Computed values

r²SCAN on r²SCAN+rVV10 geometries gives one Ne atom in amorphous Y2Si2O7 (at one cell's lowest site, centred 2.56 Å from the nearest atom of the undisturbed glass, closest contact Ne to O 2.60 Å) (remark: not checked against measurements; a learned potential made the glass) a dissolution energy (referenced to the free gas, negative if favorable) of 0.11 eV.

r²SCAN on r²SCAN+rVV10 geometries gives a surface N atom (bonded to 2 H and Al, and to W of the adsorbate; donating an H bond to N; 0.2 Å above the adsorbate-free surface's top heavy atom) beside reacted WF6 (split into F5H2NW (with NH2 from the slab, on N) and F (on Al)) on AlN(101̄0) fully covered with Al-NH₂ and N-H groups (one NH₂ per top Al, one H per top N) (coverage 1.08 per nm²) (remark: other products may be lower) a Q_Bader of N (ground state) of -1.52 e and a QTAIM charge of N in the presence of the core hole, including the hole's charge of -1.42 e.

HSE06 ΔSCF on r²SCAN+rVV10 geometries gives a surface Hf atom (bonded to 6 O, and to Cl of the adsorbate; 1.1 Å below the adsorbate-free surface's top heavy atom) beside the adsorbed product of the step O-H* + AlCl3 → O-AlCl2* + HCl on surface-hydroxylated m-HfO₂(001) (7.6 OH_br/nm²) (coverage 0.95 per nm²) (remark: its lab check passed, but had no case like this; its calibration, in a metal, may not carry over; the product may have lower forms; less sure for a transition metal in a compound) a binding energy E_b of the hafnium 4f7/2 level with respect to the vacuum level of the surface without adsorbates (calibrated to one measured line) of 21.40 eV.

r²SCAN+rVV10 gives Zr adatom on a freestanding h-BN monolayer a charge state with the lowest formation energy at midgap E_F of 0.00 e.

RPBE//rev-vdW-DF2 gives an adlayer of acac on Al/Cu-terminated θ-CuAl2(101) (1.88 nm² cell, acac: acetylacetonate) (remark: not checked against measurements; the surface itself rearranges; at best metastable in rev-vdW-DF2) a ΔE_f per adsorbate at θ = 3.7 nm⁻² (ref. CH₄(g), H₂O(g), H₂(g)) of 6.04 eV.

harmonic transition-state theory on optB88-vdW//rev-vdW-DF2 gives the reaction Mo(C6H6)2* → Mo(C6H6)* + C6H6* on Si-terminated tetragonal MoSi2(112) precovered with 19.4 Mo per nm² (1.65 nm² cell) (remark: the same calculation in rev-vdW-DF2 missed its lab check on clean surfaces' barriers; the barrier may be far too high, as the path may not begin at the reactant's lowest pose; the surface itself rearranges; only an estimate, as no saddle converged; may be too fast, as any rise to the separated fragments isn't counted) a log10 of the reactive sticking probability at 300 °C of 0.0.

r²SCAN+rVV10 predicts that one CO2 molecule in a-GeS₂ (at one cell's lowest site, centred 2.73 Å from the nearest atom of the undisturbed glass, closest contact O to S 2.97 Å, at rest) (remark: a learned potential made the glass) has a highest harmonic eigenfrequency of the guest with the glass immobilised of 2390 cm^-1, a 2nd highest harmonic normal-mode frequency of the gas species with the glass network fixed of 1350 cm^-1, a rigid-host harmonic frequency ω of guest mode 3 (in descending order of frequency) of 610 cm^-1, a 4th largest harmonic wavenumber of the guest species with the host immobilized of 580 cm^-1, a 5th largest harmonic wavenumber of the guest species with the host immobilized of 150 cm^-1 and a 6th largest harmonic wavenumber of the guest species with the host immobilized of 120 cm^-1.

ωB97X-D3(BJ) predicts that gaseous Cr(CO)4(NH3) (name: amminetetracarbonylchromium) has a max. bond angle C-Cr-N of 160 degrees.

r²SCAN+rVV10//rev-vdW-DF2 gives the reaction CH3OH* → CH3* + OH* on Ir(111) precovered with 2.5 Me-amd per nm² (1.61 nm² cell, Me-amd: N,N'-dimethylacetamidinate) (remark: the same calculation in rev-vdW-DF2 missed its lab check on clean surfaces' barriers; a lower path, on which other bonds change too, may exist) an activation barrier relative to the adsorbed reactant of 2.12 eV, an E_a,rev (from separately adsorbed products) of 2.29 eV and an apparent activation energy relative to the gas-phase reactant of 1.36 eV.

B2GP-PLYP-D3(BJ)//ωB97X-D3(BJ) gives the gas-phase dissociative electron attachment e⁻ + Ru(vtms)(CO)4 → Ru(CO)4⁻ + SiMe3(vinyl) (vtms: vinyltrimethylsilane) (remark: not checked against measurements) a thermodynamic threshold energy at 0 K of -0.58 eV.

RPBE gives Ga at the [12̄10](101̄1) STGB in hcp Ru (tilt axis [12̄10], boundary plane (101̄1)) (one solute atom per 0.66 nm²) (remark: only its sign in r2SCAN was checked against measurements) a Rice-Wang change in cleavage work per impurity atom (negative when embrittling), impurity at its minimum-energy site on either cleaved surface of -1.02 eV.

r²SCAN on r²SCAN+rVV10 geometries predicts that one NH3 molecule in borosilicate glass with an atomic ratio B:Si = 4:15 (modeled as Si₃₀B₈O₇₂) (at one cell's lowest site, centred 2.13 Å from the nearest atom of the undisturbed glass, closest contact N to B 1.66 Å) (remark: not checked against measurements; the glass is a bond-switching model) has a dissolution energy (referenced to the free gas, negative if favorable) of -0.83 eV.

HSE06 gives the V_Ga-H complex near the interface of Al₂O₃ on GaN(0001) (0.8 Å into the GaN from interface 1, the Ga face, (0001), of GaN against Al2O3) (remark: one site in one model; includes a wider rearrangement of the stack; this method missed its lab check) an energy of the +4/+3 transition level relative to the valence-band edge of GaN of 0.80 eV, an energy of the +3/+2 transition level relative to the valence-band edge of GaN of 1.27 eV and an energy of the +2/-1 transition level relative to the valence-band edge of GaN of 1.42 eV.

harmonic transition-state theory on rev-vdW-DF2 predicts that the surface reaction SiH₃Cl* → SiH₂Cl* + H* on the (110) face of CsCl-type RuSi with mixed Ru–Si termination and 2.1 preadsorbed C(CH2)3 per nm² (0.97 nm² cell, tmm: trimethylenemethane) (remark: this method missed its lab check on clean surfaces' barriers) has a log10 of the reverse rate constant in s⁻¹ at 300 °C, per site at unit coverages of 9.1 and a log10 of the reactive sticking coefficient at 300 °C, neglecting site blocking by the layer of 0.0.

RPBE//rev-vdW-DF2 predicts that SiH3N(CH3)2 adsorbed on Co/Si-terminated CoSi(100) precovered with 3.2 Me-amd per nm² (1.56 nm² cell, Me-amd: N,N'-dimethylacetamidinate) (remark: the same calculation in rev-vdW-DF2 missed its lab check on clean surfaces; it may split as it lands; an adsorbed state may be short-lived; the layer has a lower arrangement that the search missed; the clean surface's cell may differ in width) has a coverage-induced change in adsorption energy from the clean surface (positive if weaker) of 2.10 eV.

r²SCAN+rVV10 gives a single Re adatom on a MoS₂ monolayer (remark: this method missed its lab check on metal adatoms; the adatom is metastable, as it's lower once it enters or rearranges the surface) an energy of adsorption from the free atom (negative for stable adsorption) of -1.972 eV.

rev-vdW-DF2//r²SCAN+rVV10 gives the etch step O3(g) → 3 O (each on 3 Ti) (O3 breaking its O-O bond) on clean TiN(111) surface with titanium termination (0.93 nm² cell) (remark: not checked against measurements; its electronic state is in doubt; r2SCAN+rVV10's magnetism here may be an artefact) a reaction energy from the separated reactants to the product of -17.00 eV.

PBEsol with a finer k-mesh on r²SCAN+rVV10 geometries predicts that a short-circuited Pt(111)/wurtzite Al₀.₆₇Sc₀.₃₃N(0001)/Pt(111) capacitor (8 cation planes thick, ordered alloy with zigzag chains of the rarer cation, fcc Pt strained to fit the film, single domain, with 1/3 O added for each outermost cation at its top interface, at the bottom electrode) (remark: the same calculation in r2SCAN+rVV10 missed its lab check; an interface reacted; includes any change in the interface's bonding) has a Φ_n(P away from electrode) − Φ_n(P toward electrode) of -0.54 eV.

r²SCAN predicts that As on Se's site in zinc-blende ZnSe (F-43m) (net spin 0 μB at charge +1 and 1 μB at charge 0) (remark: one vibration describes it poorly; one charge would lose its carrier to a band; from an extrapolated curve; such values missed their lab check) has a Huang–Rhys factor in charge state +1, starting from the geometry of charge state 0 of 16.

r²SCAN gives a V_O–2F complex near the HfSiO₄/Si(001) interface (0.4 Å into the amorphous HfSiO4 from interface 1, the upper (001) face of Si against HfSiO4) (remark: one site in one model; not checked against measurements) a ΔE_rxn for passivation (ref. molecular F₂, E_F at Si midgap, neg. = exothermic) of -8.95 eV and a passivation reaction energy (negative if exothermic) from 2 HF, releasing H2 (Fermi level at mid-gap of Si) of -3.32 eV.

HSE06 gives oxygen interstitial near the heterointerface of an amorphous HfO₂ film on amorphous InGaZn₄O₇ (2.4 Å into the amorphous HfO2 from interface 1, bonded to 3 Hf + 1 O at charge +2, bonded to 4 Hf at charge -2) (remark: one site in one model; a metastable level; the defect moves or rebonds away from this site; its depth differs with its charge; this method missed its lab check; includes rebonding) a configuration-coordinate difference ΔQ between the +2 and +1 charge states of 33.6 amu^½ Å.

harmonic transition-state theory on RPBE//rev-vdW-DF2 predicts that the reaction Ni(CH2CHCH2)(Cp)* → Ni(cyclo[CCHCHCHCH])(CH2CHCH2)* + H* on Si-terminated NiSi2(111) precovered with 5.2 H per nm² (1.15 nm² cell) (remark: DFT didn't follow the whole path; may be too fast, as any rise to the separated fragments isn't counted) has a log10 k_fwd (s⁻¹) at 200 °C of 4.4, a log10 k_fwd (s⁻¹) at 300 °C of 6.1, a log10 k_fwd (s⁻¹) at 400 °C of 7.2 and a log10 of the reactive sticking coefficient at 300 °C, neglecting site blocking by the layer of -11.4.

HSE06 gives interstitial Ga near the interface of amorphous Al2O3 on amorphous InGaZn4O7 (0.2 Å into the amorphous Al2O3 from interface 1, bonded to 4 O at charge +3, bonded to 3 O + 2 Zn at charge +1, Fermi level at the VBM of amorphous InGaZn4O7, against α-Ga) (remark: one site in one model; not converged with the cell's size; a hybrid's energy for a metal is a doubtful reference; not checked against measurements) a formation energy (q = +2) of -3.46 eV.

r²SCAN gives a Si atom occupying an Y lattice site next to a N atom occupying an O lattice site (Si_Y–N_O) in cubic yttrium sesquioxide (charge +2, C1 symmetry, local vibrational mode: the 2nd highest of 5) (remark: its lab check passed, but had no case like this) a ²⁸Si→³⁰Si isotope shift of the harmonic frequency for the defect's Si atom of -11.0 cm^-1, an isotopic shift in harmonic frequency on replacing the defect's ¹⁴N with ¹⁵N of -1.4 cm^-1 and a ¹⁶O → ¹⁸O isotope shift of the harmonic frequency for an O atom 1.67 Å from the defect Si atom of -15.0 cm^-1.